Computed values

* amorphous oxide of In and Zn in the atomic ratio 5:1, O atom (bonded to 3 In; 3.29 Å from the defect) at an O vacancy (charge +2; the missing O was bonded to 3 In; nearest metals In at 2.2 Å, In at 2.4 Å, In at 2.7 Å, Zn at 2.9 Å and In at 3.4 Å): HSE06 on r²SCAN geometries (remark: such values missed their lab check; a learned potential made the glass) ¹⁷O quadrupolar coupling constant C_Q 4.92 MHz